DFT results

HSE06 hybrid DFT run on HfO₂ (space group Pca2₁), W on the Hf site, charge -1, spin 3/2, about C1 symmetry, nucleus: O with 2 Hf at 2.09 to 2.11 Å and 1 W at 2.13 Å, 2.13 Å from the atom with the most spin (remark: the electron may be partly the host's own) finished: net p spin on the atom (in its PAW sphere) = 0.016 electrons
HSE06 hybrid DFT run on baddeleyite (ZrO₂), C on the O site neighboring Ge on the Zr site, charge +1, spin 1/2, on the O site with 4 Zr at a mean 2.21 Å, about C1 symmetry, nucleus: O with 1 C at 1.41 Å and 3 Zr at 2.15 to 2.43 Å, 1.41 Å from the atom with the most spin (remark: this charge is never the stable one) finished: net p spin on the atom (in its PAW sphere) = 0.091 electrons
HSE06 hybrid DFT run on wurtzite AlN (space group P63mc), B on Al's site next to a vacancy of N, charge 0, spin 1/2, about Cs symmetry, nucleus: N with 1 B at 1.60 Å and 3 Al at 1.90 to 1.94 Å, 1.6 Å from the atom with the most spin finished: net p spin on the atom (in its PAW sphere) = 0.014 electrons
HSE06 hybrid DFT run on sapphire (Al₂O₃), C on the O site neighboring Mg on the Al site, charge 0, spin 1/2, about C1 symmetry, nucleus: O with 4 Al at 1.83 to 1.98 Å, 2.5 Å from the atom with the most spin finished: net p spin on the atom (in its PAW sphere) = 0.045 electrons
HSE06 hybrid DFT run on zinc-blende BN, Cu on the B site, charge 0, spin 1, about C2v symmetry, nucleus: N with 3 B at 1.53 to 1.54 Å and 1 Cu at 1.82 Å, 1.82 Å from the atom with the most spin, mean of 2 alike finished: net p spin on the atom (in its PAW sphere) = 0.244 electrons